With PET-OMat-S (machine-learned potential), we obtain for an IrCo₃Ru₂(101̄0) slab (P3̄m1, no. 164) (t_film = 9.1 Å) a surface energy γ of 2.39 J m⁻².